Calculated properties

Within ωB97X-D3(BJ), the gas-phase ligand exchange HfI4 + SiH2Cl2 → HfHI3 + SiHCl2I is found to have a S(TS) − S(separated reactants) at 298 K and 1 bar on the singlet spin surface of -174.1 J/(mol K) and a ZPVE term in the enthalpy barrier for the singlet channel with respect to infinitely separated reactants of 3.2 kJ/mol.
The band of the O-C stretch of CH3 bonded to O (the 2nd highest in wavenumber of 3 such; one mode per cell) at the reacting site before the step O-Hf(OMe)3* + H2O → O-Hf(OH)(OMe)2* + MeOH (earlier: Hf(OMe)4 monomer binds at O-H and loses OMe as MeOH) on alpha-cristobalite SiO2 (101) surface carrying 4.9 × 10¹⁴ single silanols/cm² (supercell cross-section 1.6 nm²) was studied in PBEsol, where its ⟨d⟩ of the stretching bonds equals 1.413 Å.
Within r2SCAN, an O atom (bonded to 3 In; 2.85 Å from the defect) at an O vacancy with one H 2.5 Å away (charge -1; as H on metal; the missing O was bonded to 2 In, 1 Ga and 1 Zn; the metals nearest to the vacant site are In at 1.6 Å, Ga at 1.7 Å, Zn at 2.3 Å, In at 2.6 Å and In at 3.5 Å) in amorphous In-Ga-Zn-O (In:Ga:Zn = 2:3:1) (remark: such values missed their lab check; a learned potential made the glass; metals trap two of the electrons, and in HSE06 such forms are almost never as stable as charge +1; the sign means little, as η is near 1) is found to have a nuclear quadrupole coupling constant C_Q of ¹⁷O of -4.50 MHz and an asymmetry parameter of the nuclear quadrupole interaction of 0.90.
A Ga atom (bonded to 5 O; to 4 O without the defect; 2.52 Å from the defect) at interstitial H (charge -1; as a hydroxyl; nearest metals Ga at 2.3 Å, Zn at 2.4 Å, Ga at 2.5 Å, Ga at 2.5 Å and Zn at 2.7 Å) in amorphous Ga-Zn mixed oxide with a molar Ga-to-Zn ratio of 2:1 was studied in LAK on r2SCAN geometries (remark: such values missed their lab check; a learned potential made the glass; metals trap two of the electrons; includes a lasting rearrangement of the glass), where its gallium-71 quadrupolar coupling C_Q equals -16.0 MHz.
an isolated W adatom on Ru(0001) whose top layer contains Cu at a fraction of 1/4 was studied in PBEsol (remark: the same calculation in r2SCAN+rVV10 missed its lab check on metal adatoms; the added element's arrangement is assumed), where its adatom adsorption energy E_ads (gas-phase atom as zero, negative if bound) equals -7.837 eV.
Within r2SCAN ΔSCF on r2SCAN+rVV10 geometries, an I atom (in H2ISi; bonded to Si, and to Si of the surface) of reacted SiH2I2 (split into H2ISi (on N and Si) and I (on Si)) on beta-Si3N4 (0001) (clean surface) (coverage 0.67 × 10¹⁴ cm⁻²) (remark: its lab check passed, but had no case like this; the surface is metastable, as it has a lower form; other products may be lower) is found to have an E_B(I 3d5/2) (adsorbate-free surface E_vac = 0, calibrated to one experimental line) of 626.57 eV.
Within HSE06 ΔSCF on r2SCAN+rVV10 geometries, a Ta atom (in C8H24N4Ta; bonded to 4 N, and to Ge of the surface) of the adsorbed product of the step Ta(NMe2)5 → Ta(NMe2)4* + NMe2* on bare (100)-oriented germanium surface with asymmetric dimers in a primitive (2×2) pattern (coverage 0.78 × 10¹⁴ cm⁻²) (remark: not checked against measurements; the product may have lower forms; less sure, as electrons probably drifted into a level that the hole pulls down; less sure for a transition metal in a compound) is found to have a core-level Ta 4f7/2 binding-energy shift relative to Ta bonded to 5 N in gaseous Ta(NMe2)5 of 0.15 eV.
Within r2SCAN + transition-state theory with a kT/h prefactor, intact Si–O bond near the amorphous Y2O3/amorphous SiO2 interface (0.7 Å into the amorphous SiO2 from interface 1, total charge 0, reaction: Si-O + H2 → Si-H + H-O) (remark: one path at one site in one model; may include a change elsewhere in the stack; not checked against measurements) is found to have a log10 of the forward rate constant (s⁻¹) from the ZPE-corrected barrier at 125 °C of -4.0, a log10 of the forward rate constant (s⁻¹) from the ZPE-corrected barrier at 400 °C of 3.1, a zero-point-corrected log10 of the reverse reaction rate in s⁻¹ at 125 °C of -3.1 and a zero-point-corrected log10 of the reverse reaction rate in s⁻¹ at 400 °C of 3.7.